First-principles data

Mg5PbNb2Ir8 [Cmmm], middle pair by DFT (LDA) (remark: doubtful: it includes the strain energy of another functional's geometry) => interaction energy of the pair (negative for attraction) 0.575 eV
triclinic CCs₆P₅Pt₃ [P1, triclinic], dopants far apart by DFT-PBEsol => interaction energy of the pair (negative for attraction) -0.172 eV
monoclinic B₁₅Mg₄Ni [Cm, monoclinic], middle impurity pair by mBEEF (remark: doubtful: it includes the strain energy of another functional's geometry) => interaction energy of the pair (negative for attraction) -0.157 eV
triclinic GaGeIn₇P₇ [P1, triclinic], dopants far apart by DFT-HSE06 (remark: doubtful: it includes the strain energy of another functional's geometry) => interaction energy of the pair (negative for attraction) -0.007 eV
monoclinic Ga₄IIn₄Te₇ [Cm, monoclinic], closely spaced dopants by DFT-HSE06 (remark: doubtful: it includes the strain energy of another functional's geometry) => interaction energy of the pair (negative for attraction) 0.281 eV
monoclinic AsB₂₄C₅ [Cm, monoclinic], middle impurity pair by DFT-PBEsol (remark: doubtful: the reference from which the result counts may be unsound) => interaction energy of the pair (negative for attraction) 0.330 eV
Ge7SbSi16 [Pm], middle pair by r2SCAN+SOC (remark: doubtful: it includes the strain energy of another functional's geometry) => interaction energy of the pair (negative for attraction) 0.150 eV
monoclinic AlCu₂Mg₉Pd₄ [Cm, monoclinic], middle impurity pair by rMS-RPBEl (remark: doubtful: it includes the strain energy of another functional's geometry) => interaction energy of the pair (negative for attraction) 0.014 eV